r2SCAN on HSE06 geometries predicts that the point defect Pt_i in alpha-Al2O3 in R-3c (charge +1, spin 1/2, about C1 symmetry, nucleus: O with 4 Al at 1.86 to 1.99 Å, 2.48 Å from the atom with the most spin) (remark: in a test radical the isotropic part was over 25% off the all-electron value) has an isotropic hyperfine parameter a for ¹⁷O of 9.29 MHz and a ¹⁷O anisotropic HFCC A_aniso (A∥ = A_iso + 2A_aniso) of 1.12 MHz.
HSE06 gives Y_Hf–Zr_Hf in m-HfO2 (charge +1, spin 1, about C1 symmetry, nucleus: O with 3 Hf at 2.08 to 2.36 Å and 1 O at 2.27 Å, 2.67 Å from the atom with the most spin) an isotropic hyperfine parameter a for ¹⁷O of -33.2 MHz, a ¹⁷O anisotropic HFCC A_aniso (A∥ = A_iso + 2A_aniso) of -34.1 MHz, a ¹⁷O CQ of -7.23 MHz, an EFG asymmetry parameter η of 0.26, a Voronoi spin population of the atom of 0.506 electrons and a PAW-sphere s spin population of the atom of 0.012 electrons.